Within r2SCAN+rVV10, RbPaSnS4 (Imma) is found to have a computed Eg of 0.9 eV.